First-principles data

wurtzite AlN, silicon-carbon pair (Si_Al–C_N), charge +1, spin 1/2, about Cs symmetry, nucleus: N with 4 Al at 1.88 to 1.91 Å, 3.02 Å from the atom with the most spin, mean of 2 alike by DD-PBE0 on HSE06 geometries => a_iso(¹⁴N) 4.70 MHz, ¹⁴N dipolar HFCC A_dip (A∥ = A_iso + 2A_dip) 2.77 MHz, C_Q(¹⁴N) 0.28 MHz, ∫(ρ↑ − ρ↓) dV over the atom's Voronoi cell 0.050 electrons